Calculated properties

Compound; Symmetry; Case; Method; Result; experiment
BaMg₂CoH₈; Pmmm; wavelength: 633, thickness: 10; DFT (r2SCAN); "yellowness b* 3; chroma C* 7; share of sunlight that a flat surface absorbs 61 %; transmittance of daylight through a film 10 nm thick 89 %; width of the hyperbolic range of photon energy 0.28 eV; contrast of the reflectance between polarisations at 633 nm 12 points"; -
tin monoxide; Cmce; -; r2SCAN+rVV10; theoretical least direct gap 2.05 eV; SnO (P4/nmm): smallest direct gap = 2.27 eV